| Formula | Functional | Result |
|---|---|---|
| insertion BCl + H<sub>3</sub>Ge–GeH<sub>3</sub> → H<sub>3</sub>Ge–BCl–GeH<sub>3</sub> | CCSD(T) at the basis limit | barrier to insertion 92.12 kJ mol⁻¹; reaction energy ΔE -204.14 kJ mol⁻¹; singlet–triplet gap of the inserting species 247.59 kJ mol⁻¹ |
| the insertion of GeCl2 into H3C-SiH3 | MP2 (Psi4) | barrier to insertion 159.46 kJ mol⁻¹; reaction energy ΔE -59.06 kJ mol⁻¹ |
| insertion Si(OH)<sub>2</sub> + H<sub>3</sub>Si–SiH<sub>3</sub> → H<sub>3</sub>Si–Si(OH)<sub>2</sub>–SiH<sub>3</sub> | CCSD(T) at the basis limit | barrier to insertion 120.06 kJ mol⁻¹; reaction energy ΔE -103.71 kJ mol⁻¹; singlet–triplet gap of the inserting species 283.15 kJ mol⁻¹ |
| insertion SiHCl + H<sub>3</sub>Si–SiH<sub>3</sub> → H<sub>3</sub>Si–SiHCl–SiH<sub>3</sub> | HSE06 (Psi4) | barrier to insertion 11.87 kJ mol⁻¹; reaction energy ΔE -191.75 kJ mol⁻¹; singlet–triplet gap of the inserting species 121.16 kJ mol⁻¹ |
| insertion BCl + H<sub>3</sub>Si–SiH<sub>2</sub>Cl → H<sub>3</sub>Si–BCl–SiH<sub>2</sub>Cl | OrbMol (a learned potential, on PBE0 structures) | barrier to insertion 12.01 kJ mol⁻¹; reaction energy ΔE -221.00 kJ mol⁻¹; singlet–triplet gap of the inserting species 203.64 kJ mol⁻¹ |
| insertion B(OH) + H<sub>3</sub>C–SnH<sub>3</sub> → H<sub>3</sub>C–B(OH)–SnH<sub>3</sub> | OrbMol (a learned potential, on PBE0 structures) | barrier to insertion 96.06 kJ mol⁻¹; reaction energy ΔE -223.78 kJ mol⁻¹; singlet–triplet gap of the inserting species 276.15 kJ mol⁻¹ |
| insertion Si(SH)(SiH<sub>3</sub>) + H<sub>3</sub>Si–SnH<sub>3</sub> → H<sub>3</sub>Si–Si(SH)(SiH<sub>3</sub>)–SnH<sub>3</sub> | HSE06 (PySCF) | barrier to insertion 14.13 kJ mol⁻¹; reaction energy ΔE -172.14 kJ mol⁻¹; singlet–triplet gap of the inserting species 95.69 kJ mol⁻¹ |
| the insertion of CFCl into H3C-SiH3 | OrbMol (a learned potential, on PBE0 structures) | barrier to insertion 71.06 kJ mol⁻¹; reaction energy ΔE -248.92 kJ mol⁻¹; singlet–triplet gap of the inserting species 155.44 kJ mol⁻¹ |